Simulation summary

Calculations on the C$_\text{Al}$–Ga$_\text{Al}$ complex in sapphire (Al$_{2}$O$_{3}$) (most favourable atomic arrangement for each defect charge) with DFT-HSE06 (remark: not checked against measurements) yield a relaxation volume for q = +1, E$_{F}$ at the VBM of 5.1 Å^3, a relaxation volume ΔV$_{rel}$ of the +1 charge state, Fermi energy at the conduction band edge of 13.3 Å^3, a ∂E^f/∂ε$_{biax}$, (001) plane, tensile ε > 0, q = +1, E$_{F}$ = VBM of 60 meV/%, a dE_f/dε for uniaxial stress ∥ [100] (ε > 0 in tension, q = +1, E$_{F}$ = E$_{VBM}$, min. over orientations) of 17 meV/% and an upper limit over orientations of the formation energy vs. tensile strain slope, uniaxial stress along [100], charge +1, Fermi energy at the valence band edge of 25 meV/%.

Calculations on the solution-phase reaction [MoOF(OH)$_{3}$(H$_{2}$O)]⁻ + HF ⇌ [MoOF$_{2}$(OH)$_{2}$]⁻ + 2 H$_{2}$O in water with PBE0-D3(BJ)/SMD//B3LYP-D4 with 12 explicit outer waters (remark: not checked against measurements, and ωB97M-V/SMD's mean absolute error on binding constants is 2.5 log units) yield a log_10 K (25 °C) of 4.7.

Calculations on the Sn$_\text{Hf}$–W$_\text{Hf}$ complex in m-HfO$_{2}$ (charge +1, spin 1/2, about C1 symmetry, nucleus: Sn with 6 O at 2.02 to 2.17 Å, part of the defect, 3.65 Å from the atom with the most spin) with DD-PBE0 on HSE06 geometries yield a local spin population from Voronoi analysis of 0.002 electrons.

Calculations on the Al$_\text{Ga}$–Fe$_\text{Ga}$ complex in monoclinic Ga$_{2}$O$_{3}$ (charge +1, spin 2, on the Ga site with 6 O at a mean 2.00 Å and the Ga site with 6 O at a mean 2.00 Å, about C1 symmetry, nucleus: Al with 6 O at 1.87 to 1.99 Å, part of the defect, 3.07 Å from the atom with the most spin) with DD-PBE0 on HSE06 geometries (remark: the ground state is unsure; the isotropic part lacks core polarization) yield an a$_{iso}$(²⁷Al) of 1.64 MHz and a ²⁷Al dipolar hyperfine coupling b (A$_{∥}$ = a$_{iso}$ + 2b) of 0.77 MHz.

Calculations on the reaction N2H4* → NH2NH* + H* on Mo(110) precovered with 12.5 CO per nm² (1.12 nm² cell) with r2SCAN+rVV10//rev-vdW-DF2 (remark: not checked against measurements) yield a reaction energy for separately adsorbed reactants and products of -0.90 eV.

With HISS, we obtain for Au on In's site in bixbyite In2O3 (Ia-3) (on the In site with 6 O neighbours at a mean 2.19 Å, net spin 1 μB at charge +1 and 0 μB at charge 0, in a metastable form at charge +1) (remark: one charge is never the lowest (negative U); such values missed their lab check) a FWHM at 0 K of the luminescence from electron capture by a centre of charge +1 of 0.54 eV.

Calculations on the reaction Sc(Me-amd)Cp2* → Sc(CH3NC(CH3)NCH2)Cp2* + H* on Al/Sc-terminated Al3Sc(111) precovered with 2.0 Me-amd per nm² (2.03 nm² cell, Me-amd: N,N'-dimethylacetamidinate) with rev-vdW-DF2 (remark: this method missed its lab check on clean surfaces' barriers) yield an energy barrier for the surface reaction from the adsorbed initial state of 1.22 eV and a transition-state energy referenced to the vapor-phase reactant of 0.38 eV.

Calculations on an O atom (bonded to 3 In and 1 Zn; to 4 In and 1 Zn without the defect; 3.37 Å from the defect) at an O vacancy (charge +2; the missing O was bonded to 3 In and 1 Zn; nearest metals In at 2.0 Å, Zn at 2.2 Å, In at 2.4 Å, In at 2.5 Å and In at 3.5 Å) in amorphous In-Zn-O with In:Zn = 1:1 with HSE06 on r2SCAN geometries (remark: such values missed their lab check; a learned potential made the glass) yield a ¹⁷O NMR quadrupolar coupling parameter C_Q of -2.58 MHz.

Calculations on a surface Cl atom (bonded to O of the adsorbate; 0.6 Å above the adsorbate-free surface's top heavy atom) beside reacted O3 (turned into ClO3 (with Cl from the slab, on Si)) on (101) face of alpha-cristobalite (SiO$_{2}$) bearing 4.9 chlorine atoms per square nanometer (surface coverage 0.61 nm⁻²) with HSE06 ΔSCF on r2SCAN+rVV10 geometries (remark: its lab check passed, but had no case like this; other products may be lower; less sure, as electrons probably drifted into a level that the hole pulls down) yield an E$_{B}$(Cl 2p3/2) (adsorbate-free surface E$_{vac}$ = 0, calibrated to one experimental line) of 205.96 eV.

Calculations on AlAs (F-43m) with Cd on 6.25% of the Al sites (1.4×10²¹ cm⁻³) (periodic array of neutral dopants, at the undoped r2SCAN lattice, site symmetry -43m) with DFT-r2SCAN (remark: not checked against measurements) yield an average Cd nearest-neighbor distance of 2.594 Å, an off-site displacement of the cadmium atom of 0.00 Å and an average first-nearest-neighbor (1NN) distance at the host site prior to substitution of 2.459 Å.

With r2SCAN on HSE06 geometries, we obtain for Be on C's site next to Sn on C's site in C (Fd-3m) (charge -1, spin 1/2, about C3v symmetry, nucleus: C with 4 C at 1.52 to 1.57 Å and 1 Be at 2.06 Å, 2.06 Å from the atom with the most spin, mean of 3 alike) (remark: in a test radical the isotropic part was over 25% off the all-electron value) a ¹³C isotropic hyperfine parameter a$_{iso}$ of 20.7 MHz and a dipolar ¹³C hyperfine coupling constant T (A∥ = a$_{iso}$ + 2T) of 2.07 MHz.

Calculations on F-43m 3C-SiC with V impurities filling 3.12% of the C sites (N_V = 1.5×10²¹ cm⁻³) (ordered neutral dopants, r2SCAN lattice parameters of the pristine host, site symmetry 3m, spin-orbit coupling neglected) with TASK on r2SCAN geometries (remark: not checked against measurements; the valence band edge is ill-defined) yield a calculated mean energy of the second-lowest majority-spin V d level in the gap above the valence band edge of 1.46 eV, a calculated bottom of the second-lowest majority-spin V d level in the gap (above the valence band edge) of 1.14 eV, a calculated top of the second-lowest majority-spin V d level in the gap (above the valence band edge) of 1.61 eV, a filling of the second-lowest majority-spin V d level in the gap of 100 % and a share on V of the second-lowest majority-spin V d level in the gap of 64 %.

With optB88-vdW//rev-vdW-DF2, we obtain for the reaction AlH2(Me-amd)* → AlH(Me-amd)* + H* on Al/Cu-terminated η2-CuAl(001) (axes b < c < a) (Me-amd: N,N'-dimethylacetamidinate) (remark: the same calculation in rev-vdW-DF2 missed its lab check; the barrier may be too low, as DFT didn't follow the whole path) an energy barrier for the surface reaction from the adsorbed initial state of 0.65 eV and a transition-state energy referenced to the vapor-phase reactant of -1.85 eV.

Calculations on a free-standing 1 nm thick (11-20) film of Ni2Al3 (P-3m1) (5 atomic layers, 300 K, current along [1-100]) with DFT-r2SCAN (remark: not checked against measurements) yield a conductance per unit width in the ballistic limit (Fermi energy shifted by -0.2 eV) of 8.25 G₀/nm, a conductance per unit width in the ballistic limit (Fermi energy shifted by -0.1 eV) of 8.07 G₀/nm, a conductance per unit width in the ballistic limit (Fermi energy shifted by +0.1 eV) of 6.54 G₀/nm and a conductance per unit width in the ballistic limit (Fermi energy shifted by +0.2 eV) of 6.93 G₀/nm.

Calculations on Pt on Si's site near the interface of pseudomorphic Si0.75Ge0.25 on Si(001) (depth 1.9 Å in Si (interface 1), site coordinated by 4 Si) with DFT-HSE06 (remark: one site in one model; one charge is only metastable) yield a vertical CTL from q = +2 to q = +1 with respect to the Si$_{0.75}$Ge$_{0.25}$ VBM of -0.06 eV, a reorganization energy in the final charge state, q = +2 → +1 of 0.13 eV, a vertical CTL from q = +1 to q = +2 with respect to the Si$_{0.75}$Ge$_{0.25}$ VBM of -0.28 eV, a reorganization energy in the final charge state, q = +1 → +2 of 0.09 eV and an offset ΔQ of the potential energy minima in the configuration coordinate diagram, +2/+1 of 2.3 amu^½ Å.

Calculations on an In atom (neighbours O at 1.99, 2.04, 2.08 and 2.14 Å; nearest metal Ga at 3.19 Å; 2.4 Å from the defect) at an O vacancy (charge +2; the missing O was bonded to 2 In and 1 Ga; nearest metals Ga at 2.1 Å, In at 2.3 Å, In at 2.4 Å, In at 3.4 Å and In at 3.6 Å) in amorphous In-Ga-O with In:Ga = 2:1 with LAK ΔSCF on r2SCAN geometries (remark: not checked against measurements; a learned potential made the glass; without the cell's charged background, about 0.2 eV higher per unit of positive charge) yield a XPS chemical shift ΔE$_{b}$ of the In 3d level relative to its mean in the defect-free film of 0.16 eV.